Calculated properties

1. a single Pd adatom at a B step (with a triangular microfacet) of Al(111): RPBE (remark: the same calculation in r2SCAN+rVV10 missed its lab check on barriers; the adatom is metastable, as it's lower once it enters or rearranges the surface) hopping activation energy on the upper side of the step, on the terrace 0.051 eV, diffusion barrier for hopping along the lower step edge 0.535 eV, hopping barrier for interlayer transport down the step, measured from the upper-edge site 0.532 eV, ΔEES for the hopping mechanism, ETS(descent) − ETS(terrace) 0.401 eV, step-down diffusion barrier via atomic exchange, relative to the upper-edge site 0.073 eV, ESB for descent by exchange (descent transition state relative to terrace transition state) -0.059 eV
2. Ti adatom at a close-packed Ni(100) step: r²SCAN+rVV10 (remark: this method missed its lab check on barriers) hopping activation energy on the upper side of the step, on the terrace 0.513 eV, diffusion barrier for hopping along the lower step edge 0.377 eV, hopping barrier for interlayer transport down the step, measured from the upper-edge site 1.233 eV, ΔEES for the hopping mechanism, ETS(descent) − ETS(terrace) 1.008 eV, step-down diffusion barrier via atomic exchange, relative to the upper-edge site 0.578 eV, ESB for descent by exchange (descent transition state relative to terrace transition state) 0.353 eV
3. Au adatom at a close-packed Pt(100) step: DFT-PBEsol (remark: the same calculation in r2SCAN+rVV10 missed its lab check on barriers) hopping activation energy on the upper side of the step, on the terrace 0.702 eV, diffusion barrier for hopping along the lower step edge 0.458 eV, hopping barrier for interlayer transport down the step, measured from the upper-edge site 0.700 eV, ΔEES for the hopping mechanism, ETS(descent) − ETS(terrace) -0.038 eV, step-down diffusion barrier via atomic exchange, relative to the upper-edge site 1.356 eV, ESB for descent by exchange (descent transition state relative to terrace transition state) 0.618 eV
4. single iridium adatom at the B-type step edge, with its triangular microfacet, on silver (111): RPBE (remark: the same calculation in r2SCAN+rVV10 missed its lab check on barriers; the adatom is metastable, as it's lower once it enters or rearranges the surface; functionals disagree on its spin) hopping activation energy on the upper side of the step, on the terrace 0.093 eV, diffusion barrier for hopping along the lower step edge 0.473 eV, hopping barrier for interlayer transport down the step, measured from the upper-edge site 0.630 eV, ΔEES for the hopping mechanism, ETS(descent) − ETS(terrace) 0.537 eV, step-down diffusion barrier via atomic exchange, relative to the upper-edge site 0.058 eV, ESB for descent by exchange (descent transition state relative to terrace transition state) -0.035 eV
5. a single Sb adatom at a close-packed step of fcc Co(100): RPBE (remark: the same calculation in r2SCAN+rVV10 missed its lab check on barriers) hopping activation energy on the upper side of the step, on the terrace 0.582 eV, diffusion barrier for hopping along the lower step edge 0.304 eV, hopping barrier for interlayer transport down the step, measured from the upper-edge site 0.909 eV, ΔEES for the hopping mechanism, ETS(descent) − ETS(terrace) 0.325 eV, step-down diffusion barrier via atomic exchange, relative to the upper-edge site 0.916 eV, ESB for descent by exchange (descent transition state relative to terrace transition state) 0.333 eV
6. single bismuth adatom at the B-type step edge, with its triangular microfacet, on copper (111): DFT-PBEsol (remark: the same calculation in r2SCAN+rVV10 missed its lab check on barriers) hopping activation energy on the upper side of the step, on the terrace 0.033 eV, diffusion barrier for hopping along the lower step edge 0.311 eV, hopping barrier for interlayer transport down the step, measured from the upper-edge site 0.646 eV, ΔEES for the hopping mechanism, ETS(descent) − ETS(terrace) 0.591 eV, step-down diffusion barrier via atomic exchange, relative to the upper-edge site 0.054 eV, ESB for descent by exchange (descent transition state relative to terrace transition state) 0.000 eV
7. a single Nb adatom at an A step (with a square microfacet) of Re(0001): r²SCAN+rVV10 (remark: this method missed its lab check on barriers) hopping activation energy on the upper side of the step, on the terrace 0.330 eV, diffusion barrier for hopping along the lower step edge 0.469 eV, hopping barrier for interlayer transport down the step, measured from the upper-edge site 0.864 eV, ΔEES for the hopping mechanism, ETS(descent) − ETS(terrace) 0.844 eV, step-down diffusion barrier via atomic exchange, relative to the upper-edge site 0.605 eV, ESB for descent by exchange (descent transition state relative to terrace transition state) 0.585 eV
8. a single Sb adatom at a close-packed step of V(110): RPBE (remark: the same calculation in r2SCAN+rVV10 missed its lab check on barriers) hopping activation energy on the upper side of the step, on the terrace 0.155 eV, diffusion barrier for hopping along the lower step edge 0.366 eV, step-down diffusion barrier via atomic exchange, relative to the upper-edge site 0.279 eV, ESB for descent by exchange (descent transition state relative to terrace transition state) 0.145 eV